First-principles data

Task: estimate the r2SCAN result for Cu.
Answer: density of states within about 0.4 eV of the Fermi level 0.283 states/eV per atom